First-principles data

Formula & Space group & Case & Functional & Remark & Result \\
\hline
gas-phase protolysis Cu(iPr-amd) + HN(CH3)2 → Cu(N(CH3)2) + HiPr-amd & - & HiPr-amd: N,N'-diisopropylacetamidine, iPr-amd: N,N'-diisopropylacetamidinate & PBE0-D3(BJ)//ωB97X-D3(BJ) & the same calculation in ωB97M-V missed its lab check on transition metals' reaction enthalpies & reaction enthalpy ΔHr (298 K) 75.6 kJ mol⁻¹ \\
N_O point defect close to the interface of amorphous Al2O3 on amorphous InGaZnO4 & - & layer: amorphous Al2O3, distance from interface 2: 0.4 Å, bonded atoms: 2 Al + 2 In & HSE06 & one site in one model; includes a wider rearrangement of the stack; this method missed its lab check; includes rebonding & mass-weighted distortion ΔQ (+2/-1) 20.9 amu^½ Å \\
a-InGaZnO4 model prepared by cooling at 270 K/ps & - & O atom (bonded to 1 In, 1 Ga and 2 Zn; 3.01 Å from the defect) at interstitial H (charge +1; as a hydroxyl; nearest metals Zn at 2.6 Å, In at 2.6 Å, In at 2.7 Å, Zn at 2.9 Å and Ga at 3.2 Å) & LAK on r2SCAN geometries & such values missed their lab check; a learned potential made the glass; includes a lasting rearrangement of the glass & electric quadrupole coupling constant C_Q of the O-17 nucleus -3.13 MHz \\
cyclo[CH2CH2CHCHCH]* decomposition to adsorbed cyclopentadiene and adsorbed atomic hydrogen on Al-terminated NiAl(100) & - & - & harmonic transition-state theory on r2SCAN+rVV10//rev-vdW-DF2 & the same calculation in rev-vdW-DF2 missed its lab check on barriers; the barrier may be too low, as DFT didn't follow the whole path & log10 of the forward rate constant in s⁻¹ at 200 °C 4.8; log10 of the forward rate constant in s⁻¹ at 300 °C 6.3; log10 of the forward rate constant in s⁻¹ at 400 °C 7.4; base-10 logarithm of the per-site reverse rate constant in s⁻¹ at 300 °C and unit coverages 2.2 \\
clean AlN(10-10) & - & band of the Si-N stretch of N bonded to three Al and Si (mixed with the symmetric Al-N stretch of N bonded to three Al and Si; skeletal bend at Al bonded to four N; one mode per cell) at the reacting site after the step SiMe3(NMe2) → SiMe3* + NMe2*, cell area 0.9 nm² & PBEsol & not checked against measurements; the product may have lower forms; rough, from few k-points & IIR per cell (in-plane, x + y) 2.9 km/mol \\
MgO & Fm-3m & Li on Mg's site next to Li on Mg's site, charge -1, spin 1/2, about C2v symmetry, nucleus: Mg with 6 O at 2.09 to 2.17 Å, 4.59 Å from the atom with the most spin, mean of 2 alike & HSE06 & HSE06, which gave the structure, may spread the hole too far; the isotropic part lacks core polarization & isotropic HFCC of magnesium-25 0.57 MHz; anisotropic ²⁵Mg hyperfine coupling constant b (A∥ = a + 2b) -0.13 MHz \\
O vacancy close to the Si(001)/HfSiO4 interface & - & 5.6 Å into the amorphous HfSiO4 from interface 1, the upper (001) face of Si against HfSiO4, at a site bonded to 1 Hf + 1 Si, Fermi level at the VBM of Si, against O2 molecules & HISS & one site in one model; not converged with the cell's size; a lower structure may be missing; not checked against measurements & E_f (q = +2) 6.01 eV \\
cubic boron arsenide & - & pair made of silicon incorporated on the boron sublattice and a boron-site vacancy, charge-state-specific ground-state geometry & r2SCAN & not checked against measurements & relaxation volume for q = -1, EF at the VBM 11.2 Å^3; relaxation volume ΔV_rel of the -1 charge state, Fermi energy at the conduction band edge 12.3 Å^3; lower bound over defect orientations of the formation energy change per unit tensile biaxial strain in the (001) plane, charge -1, Fermi level at VBM -165 meV/%; largest (most positive) strain derivative of the formation energy among defect orientations, (001) biaxial tension, charge state -1, Fermi level at the valence band maximum -123 meV/%; lowest slope of formation energy vs. tensile strain among defect orientations, uniaxial stress along [110], charge -1, Fermi level at the valence band maximum -114 meV/%; max. dE_f/dε over orientations (uniaxial stress ∥ [110], tensile ε > 0, q = -1, EF = E_VBM) -7 meV/% \\
(111) face of bare rhodium & - & ordered monolayer of the phosphonic acid C8H19O3P (R-PO(OH)2 → RPO3H* + ½ H2, R = octyl), 4.02 molecules/nm², 1 per cell & r2SCAN+rVV10 on rev-vdW-DF2 geometries & this kind of calculation missed its lab check; such changes were mostly too negative & ΔΦ -1.54 eV \\
MgZnO2 (Pmc21) with Si on 6.25% of the Zn sites (1.3×10²¹ cm⁻³) & - & ordered alloy, periodic array of neutral dopants, at the undoped r2SCAN lattice & r2SCAN & not checked against measurements & SOC correction to EF − EC in a rigid-band model of the pristine host at equal electron density -0.001 eV \\
bixbyite indium oxide & - & rhenium incorporated on the indium sublattice, indium site having 6 oxygen neighbours, mean distance 2.19 Å, excess of spin-up over spin-down worth 1 μB at charge +3 and 2 μB at charge +2 & HISS + one-dimensional multiphonon theory with HSE06 coupling & such values missed their lab check badly, and real capture can be far faster & electron capture cross-section σn at room temperature via direct multiphonon emission, defect charge q = +3 before capture 8.1e-15 cm² \\
reactant-side complex along the gas-phase abstraction path from Ga(CH3)3 + CF3 to Ga(CH2)(CH3)2 + CHF3 & - & S = 1/2 & ωB97M-V//ωB97X-D3(BJ) & not checked against measurements & ΔH_298 with respect to the isolated reactants -11.8 kJ mol⁻¹ \\
reaction IrCp(CO)2* → IrCp(CO)* + CO* on Ir(111) precovered with 5.6 NH per nm² & - & surface cell area 1.61 nm² & harmonic transition-state theory on optB88-vdW//rev-vdW-DF2 & the same calculation in rev-vdW-DF2 missed its lab check on clean surfaces' barriers; the layer has a lower arrangement that the search missed; counts from the reactant's rearranged layer; the top may be too high, as its layer is in a higher form than the reactant's; the search may have missed a lower arrangement of the layer; may be too fast, as any rise to the separated fragments isn't counted & log₁₀ of the reaction probability per gas-surface collision at 300 °C, without blocking by the layer 0.0 \\
gaseous V(NtBu)F3 & - & name: (tert-butylimido)trifluorovanadium & G0W0@ωB97X-D3(BJ)//ωB97X-D3(BJ) & not checked against measurements & binding energy of occupied level 7, counted from the highest, with levels of like energy grouped 14.7 eV; binding energy of occupied level 8, counted from the highest, with levels of like energy grouped 15.0 eV; binding energy of occupied level 9, counted from the highest, with levels of like energy grouped 15.4 eV; binding energy of occupied level 10, counted from the highest, with levels of like energy grouped 15.7 eV; binding energy of occupied level 11, counted from the highest, with levels of like energy grouped 16.1 eV; binding energy of occupied level 12, counted from the highest, with levels of like energy grouped 16.5 eV \\
ferroelectric orthorhombic hafnium oxide & - & tungsten incorporated on the hafnium sublattice, total magnetic moment 1 μB for q = -3 and 0 μB for q = -4 & HISS & such values missed their lab check & lattice relaxation energy in charge state -3, starting from the relaxed structure of charge state -4 1.33 eV; electron–phonon coupling strength (Huang–Rhys factor) in charge state -3, from the geometry of charge state -4 61; effective phonon frequency ħΩ for charge state -3 in the -3/-4 configuration coordinate diagram 18 meV; lattice relaxation energy in charge state -4, starting from the relaxed structure of charge state -3 1.01 eV; electron–phonon coupling strength (Huang–Rhys factor) in charge state -4, from the geometry of charge state -3 48; effective phonon frequency ħΩ for charge state -4 in the -3/-4 configuration coordinate diagram 16 meV \\
Al3Cu2 & #164 & free-standing [2-1-10] nanowire (d = 1.06 nm), 25 atoms per unit cell, composition Al15Cu10, competing nonmagnetic solution & r2SCAN & not checked against measurements; not relaxed again in its lowest spin state; another spin state competes; the magnetic state may be spurious & ballistic conductance per unit cross-sectional area along the wire at room temperature 0.644 ×10¹⁵ S/m² \\
amorphous In-Ga-Zn oxide (In:Ga:Zn = 1:3:2) & - & Ga atom (bonded to 4 O; 3.66 Å from the defect) at an O vacancy with one H 3.9 Å away (charge -1; as H on metal; the missing O was bonded to 1 Ga and 3 Zn; the metals nearest to the vacant site are Ga at 1.6 Å, Zn at 1.6 Å, Ga at 2.0 Å, Ga at 3.2 Å and Ga at 3.3 Å) & HSE06 on r2SCAN geometries & such values missed their lab check; a learned potential made the glass; it may ionize in a larger cell; metals trap two of the electrons, and in HSE06 such forms are almost never as stable as charge +1 & ⁷¹Ga C_Q 14.6 MHz \\
lithium and titanium co-doped zinc blende GaN, 12.5 at.% Li and 25 at.% Ti on the cation sublattice & - & zero stress, one Ga30Ti12Li6N48 special quasirandom structure (SQS) & r2SCAN & not checked against measurements & a-axis length 4.533 Å \\
NH2-terminated α-cristobalite SiO2(101) (4.9 groups per nm²) & - & reaction N-H* + WF6 → N-WF5* + HF (first ligand exchange), 1.63 nm² supercell & RPBE//r2SCAN+rVV10 & not checked against measurements; the surface is metastable, as it has a lower form & adsorption energy E_ads of the reactant (negative = exothermic) 0.21 eV; reaction energy after byproduct desorption, relative to the separated reactants 0.71 eV; reaction energy at the best site found, after byproduct desorption and relative to the separated reactants 0.65 eV; reaction energy ΔE from non-interacting reactants to adsorbed products, desorption not included 0.31 eV; energy required to desorb the gaseous product 0.40 eV \\
MoCl5* + SiH3* → MoCl4* + SiH3Cl* step on the (110) surface of Mo5Si3 with Si termination & - & - & harmonic transition-state theory on optB88-vdW//rev-vdW-DF2 & the same calculation in rev-vdW-DF2 missed its lab check on barriers; a much lower path may exist; only an estimate, as no saddle converged; further bonds break past the saddle & base-10 logarithm of the per-site forward rate constant in s⁻¹ at 200 °C and unit coverages -11.5; base-10 logarithm of the per-site forward rate constant in s⁻¹ at 300 °C and unit coverages -7.0; base-10 logarithm of the per-site forward rate constant in s⁻¹ at 400 °C and unit coverages -3.8 \\
the gas-phase oxidative addition Pt(CH3)2(cod) + CH3CH2I → Pt(C2H5)(CH3)2(cod)I & - & cod: 1,5-cyclooctadiene & ωB97M-V//ωB97X-D3(BJ) & this method missed its lab check on transition metals' reaction enthalpies & reaction enthalpy ΔHr (298 K) -14.9 kJ mol⁻¹; ΔG_rxn (100 °C, 1 bar) 55.7 kJ mol⁻¹; ΔG_rxn (200 °C, 1 bar) 75.3 kJ mol⁻¹; ΔG_rxn (300 °C, 1 bar) 94.8 kJ mol⁻¹; ΔG_rxn (400 °C, 1 bar) 114.4 kJ mol⁻¹ \\
amorphous mixed oxide of indium, gallium and zinc in the atomic proportions 2:1:3 & - & Zn atom (bonded to 4 O; 3.61 Å from the defect) at interstitial H (charge -1; as H on metal; nearest metals Zn at 1.7 Å, Zn at 1.9 Å, Zn at 2.5 Å, Zn at 2.8 Å and Zn at 3.1 Å) & r2SCAN & not checked against measurements; a learned potential made the glass; usually not the lowest form at this charge; includes a lasting rearrangement of the glass; without the cell's charged background, about 0.2 eV higher per unit of positive charge; with the core hole its sign may differ & initial-state Zn 1s core-level binding energy shift relative to the Zn average in the defect-free film -0.12 eV; initial-state zinc 1s core-electron binding energy minus that of the same atom without the defect 0.18 eV \\
W on Ga's site with added H near the interface of amorphous Al2O3 on β-Ga2O3(-201) & - & depth 0.3 Å in β-Ga2O3 (from interface 1) & TASK & one site in one model; a metastable level in HSE06; the passivant doesn't stay bonded at the defect; not checked against measurements & thermodynamic transition level ε(+3/+2) relative to the β-Ga2O3 VBM 2.84 eV; thermodynamic transition level ε(+2/+1) relative to the β-Ga2O3 VBM 2.08 eV \\
N,Cl-codoped monoclinic ZrO2 (P21/c) with N on 3.12% and Cl on 3.12% of anion sites & - & Zr32O60N2Cl2 periodic cell, no epitaxial constraint, relaxed lattice & r2SCAN+rVV10 & - & Born effective charge Z* of Zr (average) 5.28 e; Born effective charge Z* of O (average) -2.66 e; Born effective charge Z* of N (average) -3.33 e; Born effective charge Z* of Cl (average) -1.27 e \\